{"formula": "Rh2AlSi2", "sg": "P-3m1, No. 164", "xc": "hybrid DFT (HSE06)", "enthalpy of formation [eV/atom]": -0.88}
{"formula": "CaInCrF6", "sg": "P312, No. 149", "xc": "DFT-LDA", "remark": "doubtful: it includes the strain energy of another functional's geometry", "enthalpy of formation [eV/atom]": -3.02}
{"formula": "SrNb2O6", "sg": "C2/m", "xc": "DFT (r2SCAN)", "average bond length from Nb to its 6 closest atoms [Å]": 2.027}
{"formula": "BeCdSn2As4", "sg": "I-4", "xc": "DFT-LDA", "enthalpy of formation [eV/atom]": -0.11}
{"formula": "Bi2STeCl2", "sg": "P3m1, No. 156", "case": "+2% uniaxial strain along [0001]", "xc": "PET-MAD-S 1.6+D3(BJ) (machine-learned potential)", "remark": "without LO-TO splitting", "ω_max(Γ) [cm-1]": 254}
{"formula": "NbPd2Pt", "sg": "P4/mmm, No. 123", "xc": "PBEsol+DMFT", "largest paramagnetic-state d-shell local moment at long times [μ_B]": 0.473, "largest unscreened (instantaneous) d-shell local moment [μ_B]": 1.789, "quasiparticle mass enhancement 1/Z": 1.258}
{"formula": "BaSr2In4O9", "sg": "R32, No. 155", "xc": "MACE-MPA-0+D3(BJ) (machine-learned potential)", "enthalpy of formation [eV/atom]": -2.22}
{"formula": "GaAl2AsSb2", "sg": "P3m1, No. 156", "xc": "mTASK", "harmonic average of the effective mass of holes over crystal directions [m_0]": 0.225}
{"formula": "In4Ga2AsP3Sb2", "sg": "P1, No. 1", "xc": "DFT (PBEsol)", "enthalpy of formation [eV/atom]": -0.16}
{"formula": "SnGe2STe2", "sg": "P3m1", "xc": "DFT (r2SCAN)", "remark": "without LO-TO splitting", "ω_max(Γ) [cm-1]": 220}
{"formula": "ZnLaYAl", "sg": "F-43m", "xc": "DFT (r2SCAN)", "mean atomic volume [Å^3/atom]": 25.3}
{"formula": "LuNbO4", "sg": "P2/c", "xc": "DFT (PBEsol)", "enthalpy of formation [eV/atom]": -3.20}
{"formula": "Hf4CN3", "sg": "P4/mmm, No. 123", "xc": "HISS", "calculated bandgap [eV]": 0.00}
{"formula": "In3AlN3As", "sg": "Pmm2, No. 25", "xc": "vdW-DF3-opt1", "enthalpy of formation [eV/atom]": -0.19}
{"formula": "Sc6WO12", "sg": "R-3, No. 148", "case": "+5.4% shear strain between [1-100] and [0001]", "xc": "hybrid DFT (HSE06)", "calculated bandgap [eV]": 4.70}
{"formula": "YRh2NiB", "sg": "P4/mmm, No. 123", "case": "-1% uniaxial strain along [100]", "xc": "DFT-LDA", "average DOS within approximately ±0.2 eV of the Fermi level [states/eV per atom]": 0.071}